## Cs4H4TeSSe2 (space group Cm)
rMS-RPBEl results
remark: doubtful: it relaxed to a cell whose proportions differ from the given one's by over 8%
ΔH_f: -0.71 eV per atom

## BaSrAlGa3O8 (space group P3)
r2SCAN results
highest phonon frequency at q = 0 for the cell used in the calculation: 885.7 cm⁻¹

## MgAg2GeSe4 (space group #82)
HSE06 results
atomic volume: 26.1 Å³ per atom

## Li2BaCaSb2 (space group #164)
HSE06 results
highest phonon frequency at q = 0 for the cell used in the calculation: 378.4 cm⁻¹